First-principles data

At the r2SCAN meta-GGA level, tetragonal Li2IrIn in I4/mmm, no. 139 shows a density of 8.842 g/cm³, an a of 3.893 Å and a mean bond length between the In site and its 12 nearest neighbours of 2.773 Å.

According to GGA-PBEsol, tetragonal GaRu3Cr2 in P4/mmm, no. 123 has a formation energy from the elements of 0.0 eV atom⁻¹.

At the vdW-DF-cx level, orthorhombic CuRu4 in Immm, no. 71 shows an average DOS within approximately ±0.2 eV of the Fermi level of 1.047 states/eV per atom.

At the r2SCAN meta-GGA level, hexagonal CuNiLaNaAs2 in P-6m2, no. 187 ((0001) biaxial strain, ε = +1.6%) shows an average DOS within approximately ±0.4 eV of the Fermi level of 0.546 states/eV per atom, an E_strain of 6.266 meV atom⁻¹ and a ⟨σ∥⟩ (tension positive) of 2.987 GPa.

According to HSE06 hybrid DFT, monoclinic PtSn2TiS8 in Cm, no. 8 has a calculated electronic band gap of 0.5 eV.

At the HSE06 hybrid DFT level, orthorhombic Zr3GeAs in Cmcm, no. 63 shows a formation energy from the elements of -0.9 eV atom⁻¹.

At the HSE06 hybrid DFT level, monoclinic RuCo4Ir3 in Cm, no. 8 shows a net spin moment of 1.2 μB/atom.

At the rev-vdW-DF2 level, triclinic PdS2Br6 in P-1, no. 2 (remark: doubtful) shows a hole effective mass mh* harmonically averaged over directions of 1.290 m0.

According to GGA-PBEsol, orthorhombic GaAg7 in Fmmm, no. 69 (remark: without LO-TO splitting) has an ω_max(Γ) of 177 cm^-1.

According to PET-OMat-S (machine-learned potential), rhombohedral NbZrMoN2 in R3m, no. 160 has a min. optical phonon freq. at Γ (imag. as negative) of 25.68 cm^-1.

At the DFT-LDA level, WMo2NbSe8 in P3m1 shows an average DOS within approximately ±0.4 eV of the Fermi level of 0.245 states/eV per atom.

According to HISS, Ti2N2S in Cmc21 (+2% uniaxial strain along [001]) has a calculated direct band gap of 2.597 eV.

At the r2SCAN meta-GGA level, hexagonal InPdPtLa in P63mc, no. 186 shows a formation energy from the elements of -1.0 eV atom⁻¹.

According to GGA-PBEsol, orthorhombic Ni2LaSiN in Cmcm, no. 63 has an atomic volume of 14 Å3/atom.

At the GGA-PBEsol level, rhombohedral BiGaMg2O6 in R3, no. 146 shows a min. optical phonon freq. at Γ (imag. as negative) of 174.3 cm^-1, an average high-frequency dielectric constant of 5.234 and a n∞ (orientational average) of 2.288.

At the PET-OMat-S+D3(BJ) (machine-learned potential) level, ScIn3Se4Te2 in Cm shows a min. optical phonon freq. at Γ (imag. as negative) of 25.99 cm^-1.